Simulation summary

* Y2CuGa (P4/mmm), (110) surface, 9.7 Å film: mBEEF (remark: doubtful: it includes the strain energy of another functional's geometry) surface energy 1.07 J/m2
* (11-20) YScSe2 surface (R3m), thickness t = 9.6 Å: r²SCAN+SOC (remark: doubtful: it includes the strain energy of another functional's geometry) surface energy 1.01 J/m2
* (110) ScNiCu surface (I4mm), thickness t = 9.0 Å: GGA-PBEsol density of states within about 0.2 eV of the Fermi level 0.742 states/eV per atom
* PdF5 (C2/c): DFT-LDA density of states within about 0.4 eV of the Fermi level 0.898 states/eV per atom
* SrYPt2Ga2 (C2/m), neutral Pt vacancy, supercell size: 24 atoms, reference: pure elements: HSE (remark: doubtful: it includes the strain energy of another functional's geometry) formation energy 2.79 eV
* Sr2PtNiO6 (R-3), neutral O vacancy, 40-atom cell: PBE0 (remark: doubtful) calculated widest gap near the Fermi level 1.239 eV, calculated gap between filled and empty levels 1.239 eV
* W5RuIr4 (P4/mmm), (101) surface, 10.9 Å film: SG4 (remark: doubtful: it includes the strain energy of another functional's geometry) surface energy 3.76 J/m2
* CoNi4Cu3 (P2/m): r²SCAN density of states within about 0.4 eV of the Fermi level 0.987 states/eV per atom, spin polarisation near the Fermi level -60.62 %, largest spin moment on one atom 2.059 μB
* Cr6AlP (Pm-3), neutral Cr-on-Al antisite defect, supercell size: 32 atoms, reference: pure elements: DFT-LDA (remark: doubtful: it includes the strain energy of another functional's geometry) formation energy 1.29 eV
* Yb3Si5 (P31m): GGA-PBEsol density of states within about 0.4 eV of the Fermi level 3.202 states/eV per atom
* D022 NbAl3 (I4/mmm), Ni substituting for Nb, 1 in 9: r²SCAN density of states within about 0.4 eV of the Fermi level 0.178 states/eV per atom
* ReTe2, sheet: TASK ionization potential 4.55 eV
* thortveitite-type Sc2Ge2O7 (C2/m), Mn substituting for Ge, 1 in 6: HSE lattice constant a 6.463 Å, lattice constant b 8.725 Å, lattice constant c 4.968 Å, mean distance from the doped site to its 4 nearest neighbours 1.787 Å, change in volume per atom 0.028 %
* AuAg15In4 (P4/mmm): GGA-PBEsol density of states within about 0.4 eV of the Fermi level 0.296 states/eV per atom
* ZrNi6Pt2 (Immm): GGA-PBEsol formation energy -0.27 eV/atom
* YCu2BiO2Se2 (P4mm), substitutional Br on the Se site (site 1 of 2), 1/8 substitution: r²SCAN (remark: doubtful: the cell, or its vacuum, may be too small for this result) substitution energy 0.83 eV